Compound; Case; Theory; Remark; Result
otherwise H-terminated Si(001)-(2×1); "reaction SiCl3* + H* → SiCl2* + HCl(g) (elimination from an adsorbed fragment; the group's Cl leaves with the other site's H, and its Si atom bonds to that site) at neighbouring atoms of two dimers in one row (Ge-SiCl3 and Ge-H), 2.36 nm² supercell"; HSE06-D3(BJ)//r2SCAN+rVV10; not checked against measurements; "energy barrier 2.94 eV; reverse barrier from the adsorbed products 1.30 eV"
Ge(001)-(2×1) with no spectator adsorbates around the reaction site; reaction Cl* + H* → HCl(g) (recombinative desorption) at neighbouring atoms of two dimers in one row (Ge-Cl and Sn-H), 2.56 nm² supercell; rev-vdW-DF2//r2SCAN+rVV10; r2SCAN+rVV10 missed its lab check on barriers; "energy barrier 0.91 eV; reverse barrier from the adsorbed products 0.14 eV; energetic span of the reaction path, desorption included (largest rise from any state to a later one) 1.06 eV"
GaN(0001) slab in which three of every four top gallium atoms carry OH and the fourth carries H2O; reaction OH* + BuSH → SBu* + H2O (BuSH = butanethiol), surface cell area 1.05 nm²; r2SCAN+rVV10; "this method missed its lab check on barriers; a lower path may exist; other bonds change too; the polar slab has an unscreened field; the slab has a lower form"; "reaction barrier from the adsorbed state 1.09 eV; transition-state energy relative to the separated reactants 0.44 eV"
fluorinated bixbyite In2O3(111), with 3.4 F per nm²; ligand transfer F* + SiHCl(CH3)2 → H* + SiFCl(CH3)2, which hands H to a top In atom (originally bonded to 3 O and 3 F), 1.78 nm² cell; ωB97M-V//r2SCAN+rVV10; r2SCAN+rVV10 missed its lab check on barriers; "energy barrier from the adsorbed state 0.99 eV; transition-state energy relative to the separated reactants 0.45 eV; reverse barrier from the adsorbed products 0.94 eV; effective barrier including desorption, defined as the largest rise from any state to a later state 0.99 eV"
native oxide of molybdenum, modeled as amorphous MoO3 with 4.1 OH per nm²; "reaction EtOH → OEt* + H* (by O-H scission; EtOH = ethanol), surface cell area 1.46 nm²"; r2SCAN+rVV10; "this method missed its lab check on barriers; a lower path may exist; one patch of a glass that a learned potential made"; "reaction barrier from the adsorbed state 1.19 eV; transition-state energy relative to the separated reactants 0.03 eV"
Cl-passivated Si(001)-(2×1) with +1.5% biaxial in-plane strain; "reaction SiH4(g) + Cl* → H* + SiH3Cl(g) (exchange with a surface group; the two bonds swap partners) at a surface Si atom, 2.44 nm² supercell"; RPBE//r2SCAN+rVV10; not checked against measurements; "energy barrier measured from the adsorbed state 1.99 eV; transition-state energy relative to the separated reactants 2.07 eV; reverse barrier from the adsorbed products 1.33 eV; energetic span of the reaction path, desorption included (largest rise from any state to a later one) 2.07 eV"
amorphous SiO2 surface bearing 4.1 OH groups per nm²; reaction O-H* + BuCCH → O-(BuCCH·H)* (BuCCH = 1-hexyne), surface cell area 1.45 nm²; r2SCAN+rVV10; "this method missed its lab check on barriers; one patch of a glass that a learned potential made; the slab has a lower form"; "reaction barrier from the adsorbed state 1.51 eV; transition-state energy relative to the separated reactants 0.55 eV"
hydroxylated hexagonal La2O3(0001) at a coverage of 10.0 OH per nm²; reaction O-H* + ZrCp(NMe2)3 → O-Zr(C5H5)(NMe2)2* + HNMe2 (first ligand exchange), 1.20 nm² supercell; HSE06-D3(BJ)//r2SCAN+rVV10; r2SCAN+rVV10 missed its lab check on barriers; "energy barrier measured from the adsorbed state 0.28 eV; transition-state energy relative to the separated reactants -1.37 eV; reverse barrier from the adsorbed products 0.85 eV; energetic span of the reaction path, desorption included (largest rise from any state to a later one) 0.58 eV"
bare (101)-oriented anatase TiO2 surface; "etch step *TiBr + HBr(g) → *TiBr-Br + H (on 1 O) (HBr splitting its H-Br bond; once the site has reacted with 1 HBr), cell area 1.16 nm²"; r2SCAN+rVV10; "not checked against measurements; no saddle was found; the barrier from the intact adsorbed state is unknown"; activation barrier with respect to the path's initial configuration 0.00 eV
amorphous Si3N4 with 4.3 NH2 and 4.3 NH per nm²; "reaction N-H* + Hf(OtBu)4 → N-Hf(OtBu)3* + tBuOH (Hf(OtBu)4 = tetrakis(tert-butoxo)hafnium) at a full inhibitor layer of acetic acid (bound by AcOH + NH2* → C2H3O2* + NH3; 4.3 per nm²), 1.16 nm² cell"; rev-vdW-DF2//r2SCAN+rVV10; "not checked against measurements; crowded by its periodic images; from a constrained structure, not a true saddle; its edge-sharing tetrahedra may be unusually reactive; one patch of a glass that a learned potential made; the slab has a lower form"; reaction barrier from the adsorbed state 2.75 eV
amorphous InGaZnO4 surface bearing 6.9 OH groups per nm²; "reaction BuSH → SBu* + H* (by S-H scission; BuSH = butanethiol), surface cell area 1.16 nm²"; HSE06-D3(BJ)//r2SCAN+rVV10; "r2SCAN+rVV10 missed its lab check on barriers; a lower path may exist; one patch of a glass that a learned potential made; the slab has a lower form"; "reaction barrier from the adsorbed state 0.56 eV; transition-state energy relative to the separated reactants -0.42 eV"
bare W(110); "reaction [C4H10O3P]H* + MoOCl4 → [C4H10O3P]MoOCl3* + HCl at a full inhibitor layer of butylphosphonic acid (bound by BuPO3H2 → PC4H10O3* + ½ H2; 5.4 per nm²), 1.48 nm² cell"; r2SCAN+rVV10; "not checked against measurements; from a constrained structure, not a true saddle; its electronic state is in doubt; the adsorbed precursor is ionized, so this holds only at about one per cell"; reaction barrier from the adsorbed state 3.30 eV
clean a-Al2O3; ligand transfer O* + SO2Cl2 → O-SO2Cl* + Cl*, which hands Cl to a top Al atom (originally bonded to 3 O), 1.11 nm² supercell; HSE06-D3(BJ)//r2SCAN+rVV10; "not checked against measurements; a higher saddle may lie on the way; one patch of a glass that a learned potential made"; "energy barrier from the adsorbed state 0.84 eV; transition-state energy relative to the separated reactants -0.21 eV; reverse barrier 2.72 eV; overall activation energy, taken as the largest climb from any state to a later one 0.84 eV"
bare TiN(100); "reaction MoCl5 → MoCl5* (between the inhibitors) at a full inhibitor layer of benzotriazole (bound by benzotriazole → C6H4N3* + ½ H2; 5.0 per nm²), less one molecule per cell,, 1.78 nm² cell"; r2SCAN+rVV10; "not checked against measurements; its electronic state is in doubt; the adsorbed precursor is ionized, so this holds only at about one per cell; the top may be a constrained point on the way into the layer"; reaction barrier from the adsorbed state 1.31 eV
bare GaAs(110) surface; "reaction AsH3(g) → AsH2* + H* (dissociative adsorption; AsH2 goes to the Ga atom and H to the As atom) at two bonded surface atoms (bare Ga and bare As), 1.35 nm² supercell"; ωB97M-V//r2SCAN+rVV10; r2SCAN+rVV10 missed its lab check on barriers; "energy barrier measured from the adsorbed state 1.52 eV; transition-state energy relative to the separated reactants 0.86 eV; reverse barrier 1.59 eV"
otherwise H-terminated Ge(001)-(2×1); reaction SiH3Cl(g) → SiH3* + Cl* (dissociative adsorption) at the two atoms of one dimer (bare Ge and bare Ge), 2.56 nm² supercell; r2SCAN+rVV10; this method missed its lab check on barriers; "energy barrier measured from the adsorbed state 0.36 eV; transition-state energy relative to the separated reactants -0.03 eV; reverse barrier 1.59 eV; overall reaction barrier, maximum energy rise from any state to a subsequent state 0.36 eV"
Cu2O(100) with 5.6 bridging OH per 100 Å² (model for the native oxide on copper); "reaction C5H7O2* + H* → Hacac at a full inhibitor layer of acetylacetone (enol) (bound by Hacac + OH* → C5H7O2* + H2O; 2.8 per nm²), surface cell area 1.43 nm²"; HSE06-D3(BJ)//r2SCAN+rVV10; "r2SCAN+rVV10 missed its lab check on layers' densities and losses; the saddle may be that of another motion"; energy barrier 2.37 eV
(2×2) oxygen-covered Ru(0001) surface at 1/4 monolayer coverage in hcp sites; reaction SiH3(NiPr2) → SiH3* + NiPr2* (dissociative adsorption), 1.01 nm² supercell; r2SCAN+rVV10; "this method missed its lab check on barriers; a barrierless path may exist"; "energy barrier measured from the adsorbed state 0.45 eV; transition-state energy relative to the separated reactants -1.13 eV"
Si44N62H26 model of a-SiN:H with 20% hydrogen content; reaction Si-N + H2O → Si-OH + H-N of one molecule with one Si-N bond, avg. over 3 typical bond sites; PBE0-D3(BJ) on r2SCAN+rVV10 geometries; "barely checked against measurements; the glass is a bond-switching model; probably about 0.2 eV too low, to judge by coupled cluster on molecules; many such bonds gave no path; at some sites the attacked bond doesn't fully break"; energy barrier relative to the most stable pre-reaction complex at the bond 1.95 eV
a-AlN; reaction Al-N + NH3 → Al-NH2 + H-N of one molecule with one Al-N bond, bond with min. ETS among those tested; PBE0-D3(BJ) on r2SCAN+rVV10 geometries; "barely checked against measurements; a learned potential made the glass; probably about 0.2 eV too low, to judge by coupled cluster on molecules; the search is unsure in glasses with a metal; the molecule may have easier ways to react; the attacked bond doesn't fully break; includes the molecule's move from another atom, where it may react more easily"; energy barrier relative to the most stable pre-reaction complex at the bond 0.14 eV
clean AlN(11-20); reaction Si (adatom) + Al (top layer) → Si (top layer) + Al (adatom) (an adatom's exchange into the top layer), 1.07 nm² cell; HSE06-D3(BJ)//r2SCAN+rVV10; "not checked against measurements; its electronic state is in doubt"; "energy barrier 1.70 eV; reverse barrier 2.16 eV"
otherwise H-covered 4H-SiC(000-1); "reaction C2H4(g) → C2H4* (addition to dangling bonds; one C atom bonds to each site) at two neighbouring top atoms (bare C and bare C), 0.98 nm² supercell"; rev-vdW-DF2//r2SCAN+rVV10; "r2SCAN+rVV10 missed its lab check on barriers; a spin crossing wasn't calculated; a structure isn't fully relaxed; its electronic state is in doubt"; "energy barrier measured from the adsorbed state -0.09 eV; overall reaction barrier, maximum energy rise from any state to a subsequent state 0.00 eV"
amorphous HfO2 with 6.7 OH per nm²; reaction Hf(MeCp)2Me(OMe) → Hf(MeCp)2(OMe)* + Me* (Hf(MeCp)2Me(OMe) = methoxo(methyl)bis(methylcyclopentadienyl)hafnium), 1.19 nm² cell; HSE06-D3(BJ)//r2SCAN+rVV10; "r2SCAN+rVV10 missed its lab check on barriers; a lower path may exist; one patch of a glass that a learned potential made; other bonds change too"; "reaction barrier from the adsorbed state 1.77 eV; transition-state energy relative to the separated reactants -0.09 eV"
bare Cu(111); "reaction CH3S* + H2 → MeSH + H* at a full inhibitor layer of methanethiol (bound by MeSH → CH3S* + ½ H2; 6.1 per nm²), 1.48 nm² cell"; RPBE//r2SCAN+rVV10; "r2SCAN+rVV10 missed its lab check on layers' densities and losses; a higher saddle may lie on the way"; "reaction barrier from the adsorbed state 1.20 eV; transition-state energy relative to the separated reactants 1.25 eV"
β-ZrF4(-111) surface; ligand transfer F* + Sn(acac)2 → acac* + SnF(acac), which hands acac to a top Zr atom (originally bonded to 6 F), 1.80 nm² supercell; r2SCAN+rVV10; "this method missed its lab check on barriers; a lower path may exist; no saddle was found"; "reaction barrier with respect to the path's starting point 0.00 eV; effective barrier including desorption, defined as the largest rise from any state to a later state 1.35 eV"